Computed values

Q: What does HSEsol give for a (100) thin film of Fe3Ir8 (roughly 8 Å in thickness, a {510} face of the cubic parent, outermost iridium substituted with cobalt)?
A: The DOS within ~0.2 eV of EF is 0.539 states/eV per atom, the spin polarization near the Fermi level is 4.46 % and the largest single-site spin moment (m_max) is 3.560 μ_B.

Task: estimate the DFT (r2SCAN) result for a (010)-oriented Sc3Hf2ZrN6 surface (#12) (14.3 Å thick film).
Answer: DOS within ~0.2 eV of EF 0.354 states/eV per atom

Q: What does HSEsol give for the (110) surface of WCrFeAl (F-43m) (4.1 Å film)?
A: The DOS within ~0.2 eV of EF is 0.531 states/eV per atom, the spin polarization near the Fermi level is 51.16 % and the largest single-site spin moment (m_max) is 3.200 μ_B.

Q: What does DFT-PBEsol give for a (110)-oriented Ag3Cu7 surface (#47) (6.1 Å thick film) (remark: doubtful)?
A: The DOS within ~0.2 eV of EF is 0.452 states/eV per atom.

Task: estimate the DFT-PBEsol result for a (100)-oriented Ca2Ir2Ga surface (#71) (8.0 Å thick film).
Answer: DOS within ~0.2 eV of EF 0.756 states/eV per atom

Q: What does MS-B86bl give for a (10-10)-oriented RhAl6Ge2 surface (#189) (5.8 Å thick film)?
A: The DOS within ~0.2 eV of EF is 0.376 states/eV per atom.

Q: What does DFT (r2SCAN) give for a (11-20)-oriented Ta4ZnGaC2 surface (#187) (4.6 Å thick film) (remark: doubtful)?
A: The DOS within ~0.2 eV of EF is 0.491 states/eV per atom.

Task: estimate the DFT (r2SCAN) result for the (110) surface of La3Pd2Au3 (Cmcm) (7.7 Å film).
Answer: DOS within ~0.2 eV of EF 0.621 states/eV per atom